crystal	case	theory	remark	net areal density of Hf atoms added per cycle at 300 °C [atoms/nm²]	net areal density of Si atoms added per cycle at 300 °C [atoms/nm²]	net areal density of Hf atoms added per cycle at 400 °C [atoms/nm²]	net areal density of Si atoms added per cycle at 400 °C [atoms/nm²]
thermal ALD of HfSi on Si-terminated HfSi(210) (axes b < c < a) from HfCpCl3, then SiHCl3, then H2	doses: 10 Pa for 2 s then 100 Pa for 10 s then 100 Pa for 10 s, with 5 s purges	a mean-field microkinetic model on RPBE//rev-vdW-DF2 (worse than guessing on published processes)	this model missed its lab check; the model has no sink for the precursor's carbon, so any that stays limits growth; some by-products' volatility is assumed; no growth of HfSi; that may be false, as this functional puts deposition too far uphill; the amount may depend on the film's assumed reach	0.00	0.00	0.00	0.00